Within rev-vdW-DF2, the loss of one F atom from adsorbed CF₂C(O)CHC(CF)O to the Cu(111) surface, leaving CC(O)CHC(CF₂)O* and F* is found to have a length of the breaking C-F bond in the transition state of 2.14 Å, a magnitude of the TS imaginary frequency with the slab atoms held fixed of 256 cm^-1, a Bader charge on the adsorbate in the transition state (net) of -1.69 e and a ZPE correction to Ea,fwd of -0.07 eV.

the reaction CFO* → CO* + F* on Rh(211) was studied in rev-vdW-DF2 (remark: the saddle is mainly another motion than the bond's breaking), where its length of the breaking C-F bond in the transition state equals 1.42 Å, its magnitude of the TS imaginary frequency with the slab atoms held fixed equals 57 cm^-1, its Bader charge on the adsorbate in the transition state (net) equals -0.37 e and its ZPE correction to Ea,fwd equals -0.02 eV.